DFT results

formula & symmetry & system & functional & remark & result \\
\hline
AgCuGa2Se4 & I-4 & +1% biaxial strain in the (001) plane & GGA-PBE & - & E(ε) − E(0) 0.908 meV/atom; average of the two in-plane principal stresses (tension taken as positive) 0.607 GPa \\
RuRhCo2Al4 & Pmm2 & +1% uniaxial strain along [001] & MACE-MPA-0 (machine-learned potential) & - & E(ε) − E(0) 1.137 meV/atom; axial stress under uniaxial loading (tensile positive) 2.884 GPa \\
Cd$_{2}$Zn$_{8}$S$_{8}$TeSe & #6 & under uniaxial strain of +0.75% in the [100] direction & PET-OMat-S (machine-learned potential) & - & E(ε) − E(0) 0.286 meV/atom; axial stress under uniaxial loading (tensile positive) 0.538 GPa \\
indium gallium aluminum arsenide InGa$_{2}$Al$_{2}$As$_{5}$ & #119 & +2% equibiaxial strain in (001) & GFN1-xTB (tight binding) & - & E(ε) − E(0) 3.543 meV/atom; average of the two in-plane principal stresses (tension taken as positive) 1.167 GPa \\
titanium tin platinum sulfide TiSnPt$_{2}$S$_{8}$ & #12 & +3.6% equibiaxial strain in (001) & MACE-MPA-0 (machine-learned potential) & - & E(ε) − E(0) 12.57 meV/atom; average of the two in-plane principal stresses (tension taken as positive) 2.526 GPa \\
MnGe$_{3}$S$_{2}$Se$_{2}$ & #44 & +1.5% equibiaxial strain in (001) & MACE-MPA-0 (machine-learned potential) & - & E(ε) − E(0) 4.494 meV/atom; average of the two in-plane principal stresses (tension taken as positive) 2.242 GPa \\
Zn$_{2}$Hg$_{2}$Se$_{3}$Te & #6 & under uniaxial strain of -2.4% in the [100] direction & DFT-LDA & - & E(ε) − E(0) 3.279 meV/atom; axial stress under uniaxial loading (tensile positive) -1.620 GPa \\
CdZnSi$_{2}$O$_{6}$ & #146 & +1.5% equibiaxial strain in (0001) & GGA-PBEsol & - & E(ε) − E(0) 6.104 meV/atom; average of the two in-plane principal stresses (tension taken as positive) 6.859 GPa \\
cristobalite-like GeSe$_{2}$ & #122 & under uniaxial strain of -1.6% in the [100] direction & r²SCAN & doubtful: it includes the strain energy of another functional's geometry & E(ε) − E(0) 2.181 meV/atom \\
In$_{3}$AlSb$_{2}$As$_{2}$ & #5 & +1.6% equibiaxial strain in (100) & GGA-PBEsol & - & E(ε) − E(0) 2.862 meV/atom; average of the two in-plane principal stresses (tension taken as positive) 1.049 GPa \\
WMoS4 & P-6m2 & +2% biaxial strain in the (0001) plane, other dimensions held & DFT-LDA & - & E(ε) − E(0) 13.05 meV/atom; average of the two in-plane principal stresses (tension taken as positive) 5.965 GPa \\
ScGa3O6 & Cm & +1% biaxial strain in the (001) plane & GFN1-xTB (tight binding) & - & E(ε) − E(0) 1.579 meV/atom; average of the two in-plane principal stresses (tension taken as positive) 2.317 GPa \\